First-principles data

At the r2SCAN+D3(BJ) level, phosphorus on the nitrogen site (next to 4 Sc and 2 Y) in monoclinic yttrium scandium aluminum nitride Y$_2$Sc$_5$AlN$_8$ (C2/m) (1 out of 16) (remark: doubtful: it includes the strain energy of another functional's geometry) shows a substitutional energy of 3.49 eV.
At the MACE-MPA-0+D3(BJ) (machine-learned potential) level, indium on the gallium site (site 4 of 4) in monoclinic Ga$_4$S$_3$Se (C2/m) (1 out of 24) shows a substitutional energy of 0.35 eV.
According to MS-PBEl, cadmium on the zinc site (site 2 of 2) in monoclinic magnesium zinc oxide MgZn$_2$O$_3$ (P2$_1$/m) (1 out of 8) (remark: doubtful: it includes the strain energy of another functional's geometry) has a substitutional energy of 1.15 eV.
According to DFT (r2SCAN), hafnium on the lutetium site in monoclinic lanthanum yttrium lutetium oxide La$_2$YLuO$_6$ (P2$_1$/c) (1 out of 4) (remark: doubtful) has a substitutional energy of 1.88 eV.
According to PET-OMAD-S (machine-learned potential), barium on the calcium site (next to 8 Ge and 4 Pt) in hexagonal calcium platinum germanide Ca$_2$PtGe$_3$ (P6/mmm) (1 out of 8) has a substitutional energy of 0.33 eV.
According to hybrid DFT (HSE06), bismuth on the tin site (site 2 of 3) in trigonal PtS$_3$Se$_5$Sn$_3$ (P3m1) (1 out of 9) (remark: doubtful: it includes the strain energy of another functional's geometry) has a substitutional energy of 1.44 eV.
At the hybrid DFT (HSE06) level, tin on the platinum site (site 1 of 2) in orthorhombic Pt-Al compound Pt$_2$Al (Pnma) (1 out of 16) (remark: doubtful: it includes the strain energy of another functional's geometry) shows a substitutional energy of 1.22 eV.
According to DFT (r2SCAN), iron on the molybdenum site (site 2 of 4) in tetragonal V-Mo compound VMo$_7$ (P4/mmm) (1 out of 28) has a substitutional energy of 0.81 eV.